hexagonal GaNi₃Ti₃Si₂ (P-62m, no. 189) by DFT (r2SCAN) → net magnetization 0.0 μB per atom
tetragonal FeCuK₂Cl₆ (P4/m, no. 83) by r2SCAN+U+rVV10 (remark: the magnetic order is undecided) → net magnetization 0.0 μB per atom